DFT results

Compound & Case & Method & Remark & Log10 of the uptake rate on W(110) over that on hydroxylated Si3N4 (150 °C) & Log10 of the uptake rate on W(110) over that on hydroxylated Si3N4 (250 °C) & Log10 of the uptake rate on W(110) over that on hydroxylated Si3N4 (350 °C) \\
\hline
bare W(110) versus β-Si3N4(0001) with 6.0 OH and 6.0 NH per nm² & initial uptake of tetrakis(dimethylamido)hafnium after the inhibitor aniline (100 Pa; a full layer wherever it stays), p_precursor = 10 Pa & transition-state theory on rev-vdW-DF2//r2SCAN+rVV10 (no better than guessing on published processes) & this method missed its lab check on sticking probabilities; first steps on ideal surfaces, not a film's selectivity; the slab has a lower form; this approach missed its lab check on selectivity; uptake on W(110) is rough & -6.3 & -7.1 & -7.4 \\